Computed values

[r2SCAN] cubic CdAg (space group Pm-3m), (001) plane strained biaxially by +1.5%: density of states within about 0.2 eV of the Fermi level = 0.248 states/eV per atom, mean Fermi velocity = 15.70 10⁵ m/s, mean in-plane stress, positive in tension = 0.117 GPa
[r²SCAN+rVV10] monoclinic ordered SnSe0.5Te0.5 (space group Cm): lattice constant a = 11.96 Å, lattice constant b = 4.323 Å, lattice constant c = 4.635 Å, density = 6.152 g/cm³, mean distance to the nearest neighbour = 2.801 Å, β of the conventional cell = 91.66 °
[r2SCAN] HfSc2Pt2Ag3 (space group Amm2), at 10 GPa: longest distance from Hf to its first shell of neighbours = 2.677 Å, change in volume = -6.985 %
[MACE-MPA-0 (machine-learned potential)] rhombohedral Hf3VSc3N8 (space group R-3m): lowest optical phonon at the zone centre (negative if imaginary) = 81.23 cm⁻¹